At the r2SCAN+rVV10 level, a surface N atom (bonded to H and Si, and to Si of the adsorbate; accepting an H bond from N, donating an H bond to N; 0.1 Å above the adsorbate-free surface's top heavy atom) beside the adsorbed product of the step N-H* + SiMe3(NMe2) → N-SiMe3* + HNMe2 on β-Si3N4(10-10) with 4.5 NH2 and 4.5 NH per nm² (coverage 0.76 per nm²) (remark: the product may have lower forms) shows a bond distance R(N–H) of 1.02 Å, a bond distance R(N–Si) of 1.73 Å, a r(N_surf–Si_ads) of 1.74 Å, a r(H···N) as hydrogen-bond donor of 2.13 Å and a H···A hydrogen-bond length (accepted from N) of 2.37 Å.
At the r2SCAN+rVV10 level, an N atom (in Cl2H3HfN2; bonded to H, N and Hf; accepting an H bond from O) of the adsorbed product of the step O-HfCl3* + N2H4 → O-HfCl2(NHNH2)* + HCl (earlier: HfCl4 binds at O-H and loses Cl as HCl) on α-cristobalite SiO2(101) surface with 4.9 single silanol groups per nm² (adsorption density 0.61 nm⁻²) (remark: the product may have lower forms) shows a bond distance R(N–H) of 1.01 Å, a length of the N–N bond of 1.44 Å, a bond distance R(N–Hf) of 2.07 Å, a H···A hydrogen-bond length (accepted from O) of 1.83 Å and a height above the topmost non-hydrogen atom of the adsorbate-free surface of 1.1 Å.
According to r2SCAN+rVV10, an N atom (bonded to H, and to 3 Ru of the surface) of intact adsorbed NH on H-covered Ru(0001) (θ = 1 ML, fcc sites) (adsorption density 0.99 nm⁻²) (remark: at best metastable, as a reacted form is lower; a bond of the surface opens) has a bond distance R(N–H) of 1.02 Å, a N(adsorbate)-Ru(surface) bond distance of 2.00 Å and a height above the topmost non-hydrogen atom of the adsorbate-free surface of 1.4 Å.